{"formula": "cleavage of the IrO2I–I bond in gas-phase IrO2I2", "xc": "PBE0-D3(BJ)//ωB97X-D3(BJ)", "remark": "not checked against measurements", "bond dissociation energy (BDE) at 0 K [eV]": 0.73}
{"formula": "reaction FeH(CO)2(g) → FeH(CO)(g) + CO(g)", "xc": "ωB97M-V//ωB97X-D3(BJ)", "remark": "not checked against measurements; a ground state's spin is unsure", "bond dissociation energy (BDE) at 0 K [eV]": 0.66}
{"formula": "cleavage of the AlH(NCO)–H bond in gas-phase AlH2(NCO)", "xc": "PBE0-D3(BJ)//ωB97X-D3(BJ)", "remark": "not checked against measurements", "bond dissociation energy (BDE) at 0 K [eV]": 3.38}
{"formula": "the gas-phase dissociation AlFI → AlF + I", "xc": "B2GP-PLYP-D3(BJ)//ωB97X-D3(BJ)", "remark": "not checked against measurements", "bond dissociation energy (BDE) at 0 K [eV]": 1.51}